| compound | symmetry | system | theory | remark | result |
|---|---|---|---|---|---|
| Co | P63/mmc | cleavage through a sheet of In on Co sites in the (0001) plane, 4.78 In per nm² or 1 per 4 primitive cells of the plane, neutral cell, cut between atomic planes 1.98 Å apart | r2SCAN+rVV10 on rescaled PBEsol geometries | the same calculation in PBEsol missed its lab check | change in the relaxed work of separation per In atom (its segregation energy from the crystal to the new surface, negative if it embrittles) -2.38 eV; relative change in the relaxed work of separation (from the pure crystal's) -35.6 % |
| cubic Si | Fd-3m | cleavage along a (100) plane doped with In at Si sites, 1 In per 4 primitive in-plane unit cells (planar density 1.69 × 10¹⁴ cm⁻²), electrically neutral cell, fracture plane between layers initially 1.36 Å apart | HSE06 on r2SCAN geometries | not checked against measurements | change in the relaxed work of separation per In atom (its segregation energy from the crystal to the new surface, negative if it embrittles) -1.72 eV; relative change in the relaxed work of separation (from the pure crystal's) -16.2 %; relaxed work of separation (both faces together) 2.40 J/m² |